[DFT-PBE] Ti5Hg3Ga (P63/mcm): energy of formation = -0.09 eV per atom
[r2SCAN+D4] NH2Se2Br2 (P-1): energy of formation = -0.12 eV per atom
[r2SCAN+rVV10] Li₄MgS₃ (P4̄3m): energy of formation = -1.15 eV per atom
[DFT-r2SCAN] Cs₃Ta₂Te₆ (Amm2): energy of formation = -0.85 eV per atom